Simulation summary

SiHBr3 (P63), at 8 GPa; r2SCAN+D3(BJ); mean atomic volume: 20.8 Å³/atom
trigonal Mn₂ScCaGe₂ (No. 164), ↑↑↓ spin order; WC; density of states N(E) averaged over approximately E_F ± 0.4 eV: 0.838 states/eV per atom; near-E_F spin polarization: -18.72 %; maximum site-projected spin moment: 3.001 Bohr magnetons; relative total energy (ferromagnetic start = 0): 29.54 meV per Mn atom
trigonal Nb₂Ag₂MgBaO₈ (No. 147); WC; computed minimum direct band gap: 2.728 eV
LiGe2P3 (Imm2); PBEsol; mean atomic volume: 20.2 Å³/atom